First-principles data

Compound  Space group  System  Theory  Remark  Result  experimental value
trigonal NbLiO3  -  -1.5% equibiaxial strain in (10-10), other strain components zero  PBEsol  -  lowest optical phonon at the zone centre (negative if imaginary) 154.2 cm⁻¹; mean electronic relative permittivity 5.564; long-wavelength refractive index (mean over directions) 2.359  unstrained NbLiO3 (R3c): electronic permittivity = 4.5 (single crystal, at 1060 nm, square of refractive index at 1.06 um), refractive index = 2.286 (single crystal, n0)
ordered Sc0.5In0.5N  #166  uniaxial strain ε = +3% along [0001]  HSEsol+SOC  -  theoretical smallest direct gap 3.044 eV  -
TiSi2  Fm-3m  -  r²SCAN  -  density of states within about 0.2 eV of the Fermi level 0.701 states/eV per atom; mean Fermi velocity 5.151 10⁵ m/s; spin polarisation near the Fermi level 29.35 %; largest spin moment on one atom 0.473 μB  -
AlInSe2Te  #8  uniaxial strain ε = +1.5% along [100]  PBE+D3(BJ)  -  density of states within about 0.2 eV of the Fermi level 0.112 states/eV per atom; energy relative to the unstrained cell 0.947 meV/atom; uniaxial stress, positive in tension 0.835 GPa  -
Li3Ga3NbO8  R-3m  -  PBE  -  density 4.745 g/cm³; mean distance to the nearest neighbour 2.079 Å; lattice constant a 6.062 Å; lattice constant c 14.88 Å; mean distance from the Ga site to its 6 nearest neighbours 2.066 Å  -
Ba2ZrPbO6  P4/mmm  -  HSE06@PBE  -  theoretical band gap 1.59 eV  -
AlNiSm3S7  #173  -  PBE  -  lattice constant a 9.734 Å; lattice constant c 6.209 Å  -
ordered Ba2ZnAs0.5P0.5Bi  #8  -1.5% (001) biaxial strain  PBE  -  mean electron effective mass 0.42 m_e  -
WAlCN  #156  -  PBEsol  without LO-TO splitting  highest zone-center phonon frequency 761 cm-1  -
Tl3Lu  #221  -  MACE-MPA-0 (machine-learned potential)  -  longitudinal speed of sound in a polycrystal 2.438 km/s; transverse speed of sound in a polycrystal 1.165 km/s; elastic Debye temperature 130.9 K  -
AlB3N4  Imm2  at 2 GPa  PBE0  -  theoretical smallest direct gap 4.787 eV  -
PbSn2Si  #160  -  PET-OMAD-S (machine-learned potential)  -  volume 32.1 Å³/atom  -